Computed values

crystal, space group, system, method, result
dysprosium trichloride, "C2/m, #12", temperature: 300, r²SCAN+rVV10, "largest principal value of the lattice thermal conductivity tensor at 300 K from r²SCAN with van der Waals interactions 1.2 W/m-K; directionally averaged lattice thermal conductivity κ_l at 300 K for a monoisotopic composition (Peierls–Boltzmann equation, r2SCAN) 0.94 W/m-K; fractional four-phonon contribution to the inverse lifetime of heat-carrying phonons at 300 K from Boltzmann transport theory at the r2SCAN level 29 %; phonon mean free path at which the normalized cumulative κ_L reaches 0.5 (BTE with r2SCAN, T = 300 K) 10.2 nm"
Ir2OsSn3Th3, "P-62m, #189", -, DFT-PBEsol, mass density 13.61 g/cm³; total DOS at the Fermi energy 0.49 per eV per atom